First-principles data

r2SCAN+rVV10 predicts that a surface O atom (bonded to H, and to Ga of the adsorbate; accepting an H bond from O; 1.2 Å above the adsorbate-free surface's top heavy atom) beside reacted GaMe (split into GaHO (with OH from the slab, with no bond to the surface) and CH3 (on Si)) on α-cristobalite SiO2(101) slab with single (Q3) silanols at a coverage of 4.9 nm⁻² (coverage 0.61 per nm²) (remark: other products may be lower) has a bond length O-H of 0.96 Å, a bond length O-Ga (to the adsorbate) of 1.87 Å and a hydrogen-bond length from H to its acceptor (accepted from O) of 1.64 Å.